DFT results

| Formula | Space group | Functional | Remark | Result |
|---|---|---|---|---|
| Sn2Ge3Si3 | R3m | SevenNet-0 (machine-learned potential) | - | formation energy 0.1 eV per atom |
| platinum monoboride | Cmcm, #63 | PET-OMat-S (machine-learned potential) | without LO-TO splitting | highest zone-center phonon frequency 721 cm⁻¹ |
| Ag2Si | Immm, #71 | LDA | - | formation energy 0.2 eV per atom |
| AlAu4Sc | F-43m, #216 | r²SCAN | - | volume 19 Å³ per atom |